Computed values

Formula	Case	Theory	Remark	Result
amorphous Si$_3$N$_4$, surface groups: 4.3 NH$_2$/nm² + 4.3 NH/nm²	reaction N-H* + Ru(acac)3 → N-Ru(acac)2* + Hacac (Ru(acac)3 = tris(acetylacetonato)ruthenium), cell footprint 2.33 nm², gas pressure set to 10 Pa	transition-state theory on rev-vdW-DF2//r²SCAN+rVV10	this method missed its lab check on sticking probabilities; its edge-sharing tetrahedra may be unusually reactive; one patch of a glass that a learned potential made; the slab has a lower form	Arrhenius activation energy E$_a$ with the adsorbed state as initial state, T = 250 °C 1.58 eV; log10 of the rate constant from the adsorbed state in s⁻¹ at 250 °C -2.6; decadic logarithm of the reverse reaction rate constant, k in s⁻¹, at 250 °C 7.8; log10 of the reaction probability per impingement at T = 250 °C -14.4
clean Mo(110) surface	reaction Hf(NMe2)4 → C8H23HfN4* + H* (by C-H scission; Hf(NMe2)4 = tetrakis(dimethylamido)hafnium) at a full inhibitor layer of pyridine (bound by pyridine → C5H4N* + ½ H2; 4.6 per nm²), cell footprint 1.54 nm², gas pressure set to 10 Pa	transition-state theory on r²SCAN+rVV10	not checked against measurements; with estimated vibrations	Arrhenius activation energy E$_a$ with the adsorbed state as initial state, T = 250 °C 1.94 eV; log10 of the pre-exponential factor for the reaction from the adsorbed state in s⁻¹ at 250 °C 9.1; log10 of the rate constant from the adsorbed state in s⁻¹ at 250 °C -9.6; log10 of the reaction probability per impingement at T = 250 °C -23.0
SiOCH model surface of methylated a-SiO$_2$ (2.8 Si-CH$_3$/nm², 1.4 OH/nm²)	reaction O-H* + MoO2Cl2 → O-MoO2Cl* + HCl at a full inhibitor layer of (dimethylamino)trimethylsilane (bound by SiMe3(NMe2) + H* → SiC3H9* + C2H7N; 0.7 per nm²), cell footprint 1.45 nm², gas pressure set to 10 Pa	transition-state theory on ωB97M-V//r²SCAN+rVV10	not checked against measurements; one patch of a glass that a learned potential made; the slab may have a lower form; with estimated vibrations	Arrhenius activation energy E$_a$ with the adsorbed state as initial state, T = 400 °C 1.06 eV; log10 of the rate constant from the adsorbed state in s⁻¹ at 400 °C 4.6; decadic logarithm of the reverse reaction rate constant, k in s⁻¹, at 400 °C 7.6; k$_B$ T² d ln k$_{des}$/dT for the gaseous product at 400 °C 0.25 eV; log10 of the first-order rate constant for desorption of the gaseous product in s⁻¹ at 400 °C 13.0; log10 of the reaction probability per impingement at T = 400 °C -9.2
clean W(110) surface	reaction Si(nPr)Cl3 → SiC3H7* + Cl* + Cl* + Cl* (Si(nPr)Cl3 = trichloro(propyl)silane), cell footprint 1.13 nm², gas pressure set to 10 Pa	transition-state theory on r²SCAN+rVV10	this method missed its lab check on sticking probabilities; a higher saddle may lie on the way; an approximate top, which may be no true saddle; with estimated vibrations	Arrhenius activation energy E$_a$ with the adsorbed state as initial state, T = 250 °C 0.17 eV; log10 of the pre-exponential factor for the reaction from the adsorbed state in s⁻¹ at 250 °C 12.2; log10 of the rate constant from the adsorbed state in s⁻¹ at 250 °C 10.5; decadic logarithm of the reverse reaction rate constant, k in s⁻¹, at 250 °C -34.7; log10 of the reaction probability per impingement at T = 250 °C 0.0
a-Al$_2$O$_3$ with an OH site density of 7.2 sites/nm²	reaction O-H* + AlMe2(OiPr) → O-AlMe2* + iPrOH (AlMe2(OiPr) = isopropoxodimethylaluminium) at a full inhibitor layer of (dimethylamino)trimethylsilane (bound by SiMe3(NMe2) + H* → SiC3H9* + C2H7N; 2.7 per nm²), cell footprint 1.11 nm², gas pressure set to 10 Pa	transition-state theory on rev-vdW-DF2//r²SCAN+rVV10	not checked against measurements; from a constrained structure, not a true saddle; one patch of a glass that a learned potential made; the slab has a lower form; the top may be a constrained point on the way into the layer; with estimated vibrations	Arrhenius activation energy E$_a$ with the adsorbed state as initial state, T = 250 °C 0.97 eV; log10 of the rate constant from the adsorbed state in s⁻¹ at 250 °C 3.7; decadic logarithm of the reverse reaction rate constant, k in s⁻¹, at 250 °C 2.4; log10 of the reaction probability per impingement at T = 250 °C -10.1
amorphous HfO2 with 6.7 OH per nm²	reaction O-H* + Ru(tmm)(CO)3 → O-Ru(CO)3(tmm·H)* (Ru(tmm)(CO)3 = tricarbonyl(trimethylenemethane)ruthenium) at a full inhibitor layer of 3-hexyne (bound by hexyne + H* → C6H11*; 2.5 per nm²), less one molecule per cell,, 1.19 nm² cell, gas at 10 Pa	transition-state theory on r²SCAN+rVV10	not checked against measurements; from a constrained structure, not a true saddle; one patch of a glass that a learned potential made; the true top may be higher; with estimated vibrations	Arrhenius activation energy E$_a$ with the adsorbed state as initial state, T = 250 °C 1.35 eV; log10 of the pre-exponential factor for the reaction from the adsorbed state in s⁻¹ at 250 °C 11.9; log10 of the rate constant from the adsorbed state in s⁻¹ at 250 °C -1.1; decadic logarithm of the reverse reaction rate constant, k in s⁻¹, at 250 °C 5.2; base-10 logarithm of the per-site forward rate in s⁻¹ at 250 °C, assuming no reverse reaction -8.0
clean Ru(0001) surface	reaction MoCl5 → MoCl4* + Cl* at a full inhibitor layer of butanethiol (bound by BuSH → C4H9S* + ½ H2; 5.7 per nm²), cell footprint 1.57 nm², gas pressure set to 10 Pa	transition-state theory on r²SCAN+rVV10	not checked against measurements; each molecule is taken to wait as the bound ion; from a constrained structure, not a true saddle; the adsorbed precursor is ionized, so this holds only at about one per cell; the inhibitors move aside, over an unknown barrier; the top may be a constrained point on the way into the layer; with estimated vibrations	Arrhenius activation energy E$_a$ with the adsorbed state as initial state, T = 400 °C 1.98 eV; log10 of the pre-exponential factor for the reaction from the adsorbed state in s⁻¹ at 400 °C 12.4; log10 of the rate constant from the adsorbed state in s⁻¹ at 400 °C -2.4
clean Pt(111) surface	reaction HfCl4 → HfCl3* + Cl* at a full inhibitor layer of (dimethylamino)trimethylsilane (bound by SiMe3(NMe2) → SiC5H14N* + ½ H2; 1.8 per nm²), cell footprint 1.67 nm², gas pressure set to 10 Pa	transition-state theory on rev-vdW-DF2//r²SCAN+rVV10	not checked against measurements; from a constrained structure, not a true saddle; the inhibitors move aside, over an unknown barrier; the top may be a constrained point on the way into the layer; with estimated vibrations	Arrhenius activation energy E$_a$ with the adsorbed state as initial state, T = 250 °C 0.44 eV; log10 of the rate constant from the adsorbed state in s⁻¹ at 250 °C 7.9; decadic logarithm of the reverse reaction rate constant, k in s⁻¹, at 250 °C 3.4; base-10 logarithm of the per-site forward rate in s⁻¹ at 250 °C, assuming no reverse reaction -1.7
clean (100)-oriented TiN surface	reaction [CHO2]* + Ru(tmm)(CO)3 → [CHO2]Ru(tmm)(CO)2* + CO (Ru(tmm)(CO)3 = tricarbonyl(trimethylenemethane)ruthenium) at a full inhibitor layer of HCOOH (bound by HCOOH → CHO2* + ½ H2; 5.6 per nm²), less one molecule per cell,, cell footprint 1.78 nm², gas pressure set to 10 Pa	transition-state theory on rev-vdW-DF2//r²SCAN+rVV10	not checked against measurements; with estimated vibrations	Arrhenius activation energy E$_a$ with the adsorbed state as initial state, T = 250 °C 2.00 eV; log10 of the rate constant from the adsorbed state in s⁻¹ at 250 °C -6.2; decadic logarithm of the reverse reaction rate constant, k in s⁻¹, at 250 °C 9.6; k$_B$ T² d ln k$_{des}$/dT for the gaseous product at 250 °C 0.53 eV; log10 of the first-order rate constant for desorption of the gaseous product in s⁻¹ at 250 °C 10.7; log10 of the reaction probability per impingement at T = 250 °C -17.4
bare Cu(111)	reaction Hf(NMe2)4 → C8H23HfN4* + H* (by C-H scission; Hf(NMe2)4 = tetrakis(dimethylamido)hafnium) at a full inhibitor layer of pyridine (bound by pyridine → C5H4N* + ½ H2; 4.7 per nm²), less one molecule per cell,, 1.48 nm² cell, gas at 10 Pa	transition-state theory on r²SCAN+rVV10	not checked against measurements; from a constrained structure, not a true saddle; with estimated vibrations	Arrhenius activation energy E$_a$ with the adsorbed state as initial state, T = 250 °C 1.38 eV; log10 of the pre-exponential factor for the reaction from the adsorbed state in s⁻¹ at 250 °C 9.9; log10 of the rate constant from the adsorbed state in s⁻¹ at 250 °C -3.4; log10 of the reaction probability per impingement at T = 250 °C -14.1